Computed values

Ti-Fe-Pd compound Ti4FePd3 in P4/mmm, No. 123, (110) facet, 10.0 Å thick film by GGA-PBEsol -> work function 4.19 eV
MgTe in F-43m, Ga substituting for Mg, 1 in 16 by HSE (remark: doubtful: it includes the strain energy of another functional's geometry) -> substitutional energy 2.16 eV